Computed values

Crystal  Case  Theory  Remark  Result
a Si vacancy near the interface of SiO2 on the polar faces of 4H-SiC (model 4)  6.4 Å into the 4H-SiC from interface 2, the C face, (000-1), of 4H-SiC against SiO2, at a site bonded to 4 C  TASK  one site in one model; the defect moves or rebonds away from this site; the same calculation in HSE06 missed its lab check  +2/+1 CTL referenced to the 4H-SiC VBM 0.99 eV
H at an interstitial site near the interface between (0001)-oriented 4H-SiC and its Al2O3 overlayer  5.1 Å into 4H-SiC from interface 2, C face (000-1) of 4H-SiC against Al2O3, bonded to 1 C + 1 Si at charge +1 and to 3 Si at charge -1  TASK  one site in one model; a metastable level in HSE06; the same calculation in HSE06 missed its lab check  +1/0 CTL referenced to the 4H-SiC VBM 2.08 eV; 0/-1 CTL referenced to the 4H-SiC VBM 0.79 eV